Computed values

clean Si(100)-p(2×2) surface with asymmetric dimers, surface Si atom (bonded to 3 Si, and to C of the adsorbate; 0.3 Å below the adsorbate-free surface's top heavy atom) beside reacted BMe3 (split into C2H6B (on Si) and CH3 (on Si)), at a coverage of 0.85/nm² | r2SCAN on r2SCAN+rVV10 geometries (remark: other products may be lower) | Bader effective charge of silicon in the ground state 0.77 e | Bader charge on Si in the core-hole state, including the charge of the hole -0.63 e
hydroxylated α-Al2O3(0001), with 15.3 bridging OH per nm², band of the twist of SiH2 bonded to Cl and O (mixed with the bend of OH bonded to two Al; one mode per cell) at the reacting site after the step O-H* + SiH2Cl2 → O-SiH2Cl* + HCl, 1.4 nm² cell | r2SCAN+rVV10 (remark: not checked against measurements; the product may have lower forms) | surface-normal component of the infrared intensity per cell 0.3 km/mol
cleavage by aqueous HF of the Si-O bond of the Si(OH)$_2$-O unit in cyclic Si(OH)$_2$O(SiH$_2$O) (a model cluster for strained SiO$_2$), microsolvated by 3 extra waters, 1 mol/L etchant, associative route | ωB97M-V/C-PCM//B3LYP-D4 (remark: this method missed its lab check; the change with temperature is unreliable) | log10 of the pseudo-first-order Eyring rate constant per bond in s⁻¹ at 80 °C and 1 mol/L etchant 6.4
gas-phase dissociative ionization e⁻ + BH(OtBu) → BH + OtBu⁺ (rearranged) + 2 e⁻ | B2GP-PLYP-D3(BJ)//ωB97X-D3(BJ) (remark: not checked against measurements) | thermodynamic threshold (T = 0 K) 11.11 eV
the gas-phase reaction SiCl(OiPr)3 → SiCl(OiPr)2 + OiPr | ωB97M-V//PBE0-D3(BJ) (remark: not checked against measurements) | BDE_298 525.4 kJ/mol | ΔG$_{rxn}$ at 298 K and 1 bar 462 kJ/mol | ΔG$_{rxn}$ at 500 K and 1 bar 417 kJ/mol | ΔG$_{rxn}$ at 700 K and 1 bar 372 kJ/mol
non-crystalline In$_2$O$_3$, O atom (bonded to 4 In; 3.11 Å from the defect) at an O vacancy (charge +2; the missing O was bonded to 3 In; nearest metals In at 2.1 Å, In at 2.1 Å, In at 2.3 Å, In at 3.5 Å and In at 3.6 Å) | DFT-r2SCAN (remark: not checked against measurements; a learned potential made the glass; includes a lasting rearrangement of the glass; without the cell's charged background, about 0.2 eV higher per unit of positive charge; with the core hole its sign may differ) | initial-state O 1s core-level binding energy shift relative to the O average in the defect-free film 0.87 eV | initial-state O 1s core-level binding energy shift relative to the same atom in the defect-free structure 0.08 eV
Cl atom transfer from adsorbed SiBr$_3$Cl to the Si-terminated (112) surface of tetragonal WSi$_2$, leaving SiBr$_3$* | rev-vdW-DF2 (remark: this method missed its lab check) | forward barrier E$_a$,fwd, referenced to the adsorbed reactant 0.60 eV | E$_a$,app (from the gas-phase reactant) 0.08 eV
alpha-quartz SiO$_2$ (P3$_2$21, No. 154), substitutional Se impurity at the O site, net magnetization 1 μB (q = -1), 0 μB (q = -2), metastable geometry for q = -1 | DD-r2SCAN (remark: one charge is never the lowest (negative U)) | mass-weighted displacement ΔQ between charge states -1 and -2 3.96 amu^½ Å | maximum atomic displacement between charge states -1 and -2 0.26 Å
KNbO$_3$ with the perovskite structure, (001)-oriented film under -3% biaxial strain, space group P4mm, pseudocubic axes with a ≤ b, single domain, 0 K, constant strain | DFT-PBEsol (remark: the same calculation in r2SCAN+rVV10 missed its lab check; the cell is polar, so this may be a frozen ferroelectric's response) | large-signal out-of-plane permittivity over ±1 MV/cm 12.0 | induced out-of-plane polarisation at a field of 1 MV/cm 0.98 μC/cm² | ESD (1 MV/cm, field normal to film) 0.49 J/cm³
Si dangling-bond defect of the N_2O≡Si type near the interface of Si$_4$O$_5$N$_2$ on Si(001), 1.9 Å into the amorphous Si4O5N2 from interface 1, total charge 0, reaction: Si• + H2O → Si-OH + H | RPBE + transition-state theory with a kT/h prefactor (remark: one path at one site in one model; an end point may not be fully relaxed; more than one step, with one saddle converged; not checked against measurements) | zero-point-corrected log10 of the reverse reaction rate in s⁻¹ at 125 °C 6.2 | zero-point-corrected log10 of the reverse reaction rate in s⁻¹ at 400 °C 9.1
face-centered cubic Au, substitutional Si | DFT-PBEsol (remark: this method missed its lab check) | isotropic elastic dipole (positive for lattice expansion) -1.7 eV
reaction TaCl$_2$Br$_3$(g) + e⁻ → TaClBr$_3$⁺(g) + Cl(g) + 2e⁻ | ωB97M-V//ωB97X-D3(BJ) (remark: not checked against measurements) | thermodynamic threshold (T = 0 K) 10.53 eV
Si (Fd-3m) with Ge on 1.85% of the Si sites (9.2×10²⁰ cm⁻³), periodic array of neutral dopants, at the undoped r2SCAN lattice | DFT-r2SCAN | average relative lattice constant change expected on relaxing the supercell 0.070 % | linear lattice strain per unit dopant concentration 0.76 Å^3
Hf$_{0.5}$Zr$_{0.5}$O$_2$:Mn (Pca2₁, 3.12% cation-site substitution, 1.56% of O sites vacant for charge balance), σ = 0, Zr$_{16}$Hf$_{15}$MnO$_{63}$ SQS (one configuration), homogeneous P reversal through Pbcm, O anions traversing the metal planes | HSE06 on r2SCAN+rVV10 geometries (remark: not checked against measurements) | ferroelectric switching energy barrier 174.3 meV per formula unit
hexagonal La$_2$O$_3$ (P-3m1, No. 164), H–vacancy complex (H$_{i}$–V$_{La}$), charge -2, atom: O with 3 La at 2.29 to 2.33 Å, 2.5 Å from the defect | DFT-r2SCAN | ground-state partial charge on oxygen from Bader analysis -1.34 e | Bader charge difference Δq of O (defective minus pristine crystal) 0.02 e
reaction C2H4* → 2 CH2* on Mo/N-terminated β-Mo2N(001) | r2SCAN+rVV10//rev-vdW-DF2 (remark: not checked against measurements) | Δ$_r$E for separately adsorbed species 0.05 eV